{"formula": "α-In2Se3-structured Ga2Se3 single layer", "case": "at -4% biaxial strain, uniform polarization reversal at fixed lattice, starting with the fourfold metal below and sixfold above, s is the path length over all atoms", "xc": "r2SCAN+rVV10", "remark": "not checked against measurements", "height of the middle anion above the metals' mean at s = 0.27 Å [Å]": 0.34, "height of the middle anion above the metals' mean at s = 0.54 Å [Å]": 0.32, "height of the middle anion above the metals' mean at s = 0.82 Å [Å]": 0.29, "height of the middle anion above the metals' mean at s = 1.11 Å [Å]": 0.25, "height of the middle anion above the metals' mean at s = 1.4 Å [Å]": 0.19, "height of the middle anion above the metals' mean at s = 1.71 Å [Å]": 0.12}